{"compound": "SrLa2Mg", "space_group": "Immm", "method": "r2SCAN", "dNN(La–Mg) [Å]": 3.43, "dNN(Sr–Mg) [Å]": 3.54}
{"compound": "Cs3FeO4", "space_group": "Imm2", "method": "r2SCAN+U", "dNN(Fe–O) [Å]": 1.70, "dNN(Cs–O) [Å]": 2.74}
{"compound": "Nb2Co2Pd", "space_group": "P4/mbm", "method": "r2SCAN", "dNN(Nb–Co) [Å]": 2.45, "dNN(Co–Pd) [Å]": 2.71}
{"compound": "ZnIn6Sb2", "space_group": "P-62m", "method": "r2SCAN+rVV10", "dNN(Zn–In) [Å]": 2.90, "dNN(In–Sb) [Å]": 3.04}
{"compound": "manganese tetrafluoroborate (Mn(BF4)2)", "space_group": "C2/m", "method": "r2SCAN+U+rVV10", "dNN(B–F) [Å]": 1.36, "dNN(Mn–F) [Å]": 2.11}
{"compound": "Fr2PuCl6", "space_group": "P-3m1", "method": "r2SCAN+rVV10", "dNN(Pu–Cl) [Å]": 2.60, "dNN(Fr–Cl) [Å]": 3.69}
{"compound": "C14H6Dy2K2O18", "space_group": "P-1", "method": "r2SCAN+rVV10", "dNN(H–O) [Å]": 0.98, "dNN(H–C) [Å]": 1.09, "dNN(C–O) [Å]": 1.25, "distance between nearest carbon atoms [Å]": 1.39, "dNN(Dy–O) [Å]": 2.32, "dNN(K–O) [Å]": 2.69}
{"compound": "Ca4GeSi", "space_group": "R-3m", "method": "r2SCAN", "dNN(Ca–Ge) [Å]": 3.10, "dNN(Ca–Si) [Å]": 3.10}
{"compound": "Pt2InBi", "space_group": "P-6m2", "method": "r2SCAN", "distance between nearest platinum atoms [Å]": 2.70, "dNN(Pt–In) [Å]": 2.80, "dNN(Pt–Bi) [Å]": 2.83}
{"compound": "CsLi2OsBr8", "space_group": "P-1", "method": "r2SCAN+rVV10", "dNN(Li–Br) [Å]": 2.42, "dNN(Os–Br) [Å]": 2.44, "dNN(Cs–Br) [Å]": 3.70}
{"compound": "bismuth orthoniobate (BiNbO4)", "space_group": "C2", "method": "r2SCAN", "dNN(Nb–O) [Å]": 1.86, "dNN(Bi–O) [Å]": 2.15}
{"compound": "CaIr2Al2", "space_group": "P4/mbm", "method": "r2SCAN", "dNN(Ir–Al) [Å]": 2.62, "distance between nearest calcium atoms [Å]": 2.87}
{"compound": "NaCmI4", "space_group": "P-1", "method": "r2SCAN+rVV10", "Cm–I nearest-neighbor distance [Å]": 3.04, "dNN(Na–I) [Å]": 3.18}
{"compound": "RbCdMoF6", "space_group": "Imma", "method": "r2SCAN+U", "dNN(Mo–F) [Å]": 2.05, "dNN(Cd–F) [Å]": 2.17, "dNN(Rb–F) [Å]": 2.82}
{"compound": "CsHgFe2Cl8", "space_group": "C2", "method": "r2SCAN+U+rVV10", "dNN(Fe–Cl) [Å]": 2.22, "dNN(Hg–Cl) [Å]": 2.56, "dNN(Cs–Cl) [Å]": 3.47}
{"compound": "K2Ni2ZrS4", "space_group": "P-1", "method": "r2SCAN", "dNN(Ni–S) [Å]": 2.25, "dNN(Zr–S) [Å]": 2.58, "dNN(K–S) [Å]": 3.13}
{"compound": "Y3SnS2", "space_group": "P-3m1", "method": "r2SCAN", "dNN(Y–S) [Å]": 2.79, "dNN(Y–Sn) [Å]": 3.07}
{"compound": "Cs2MgCrBr6", "space_group": "C2/m", "method": "r2SCAN+U+rVV10", "dNN(Cr–Br) [Å]": 2.56, "dNN(Mg–Br) [Å]": 2.58, "dNN(Cs–Br) [Å]": 3.75}
{"compound": "SrGaIrO6", "space_group": "P312", "method": "r2SCAN", "dNN(Ir–O) [Å]": 1.90, "dNN(Ga–O) [Å]": 1.97, "dNN(Sr–O) [Å]": 2.53}
{"compound": "Ba3CeTh2P6", "space_group": "C2/m", "method": "r2SCAN+rVV10", "dNN(Ce–P) [Å]": 2.90, "dNN(Th–P) [Å]": 2.93, "dNN(Ba–P) [Å]": 3.27}
{"compound": "PbTiO3", "space_group": "C2/c", "method": "r2SCAN", "dNN(Ti–O) [Å]": 1.84, "dNN(Pb–O) [Å]": 2.29}
{"compound": "NbNi2Rh6", "space_group": "C2/m", "method": "r2SCAN", "dNN(Nb–Rh) [Å]": 2.62, "dNN(Ni–Rh) [Å]": 2.63}
{"compound": "iron(II) carbonate (FeCO3)", "space_group": "C2/c", "method": "r2SCAN+U", "dNN(C–O) [Å]": 1.28, "dNN(Fe–O) [Å]": 2.12}
{"compound": "Pd15Zn4Sb", "space_group": "P4/mmm", "method": "r2SCAN", "dNN(Pd–Zn) [Å]": 2.71, "distance between nearest palladium atoms [Å]": 2.72, "dNN(Pd–Sb) [Å]": 2.78}
{"compound": "V2O2IBr", "space_group": "Pmm2", "method": "r2SCAN+U+rVV10", "dNN(V–O) [Å]": 1.97, "dNN(V–Br) [Å]": 2.54, "dNN(V–I) [Å]": 2.71}
{"compound": "MgGaAlTe2Se2", "space_group": "P1", "method": "r2SCAN+rVV10", "dNN(Al–Se) [Å]": 2.41, "dNN(Ga–Se) [Å]": 2.43, "dNN(Mg–Se) [Å]": 2.58, "dNN(Ga–Te) [Å]": 2.61}
{"compound": "La4IrIn", "space_group": "F-43m", "method": "r2SCAN", "dNN(La–Ir) [Å]": 2.94, "distance between nearest indium atoms [Å]": 3.24, "dNN(La–In) [Å]": 3.46}
{"compound": "C12H8Hg2I4N6", "space_group": "P-1", "method": "r2SCAN+rVV10", "dNN(C–H) [Å]": 1.08, "distance between nearest nitrogen atoms [Å]": 1.31, "dNN(C–N) [Å]": 1.33, "dNN(Hg–N) [Å]": 2.49, "dNN(Hg–I) [Å]": 2.71}
{"compound": "K3PuO4", "space_group": "Cmmm", "method": "r2SCAN", "dNN(Pu–O) [Å]": 1.95, "dNN(K–O) [Å]": 2.66}
{"compound": "YbThGe2O7", "space_group": "C2", "method": "r2SCAN", "dNN(Ge–O) [Å]": 1.75, "dNN(Th–O) [Å]": 2.31, "dNN(Yb–O) [Å]": 2.31}
{"compound": "Fe7PtN2", "space_group": "Fm-3m", "method": "r2SCAN", "dNN(Fe–N) [Å]": 1.91, "distance between nearest iron atoms [Å]": 2.70, "dNN(Fe–Pt) [Å]": 2.70}
{"compound": "MgCu4Zn3", "space_group": "P4/mmm", "method": "r2SCAN", "dNN(Cu–Zn) [Å]": 2.52, "dNN(Mg–Cu) [Å]": 2.62}